DFT results

O-vacancy–H complex near the interface of SiO₂ on the basal polar faces of 4H-SiC, 0.7 Å into the amorphous SiO2 from interface 2, the C face, (000-1), of 4H-SiC against SiO2
functional: HSE06 hybrid DFT
remark: one site in one model; this method missed its lab check
one third of the trace of the 29Si hyperfine tensor A, atom with the most spin, charge state 0: -1387.5 MHz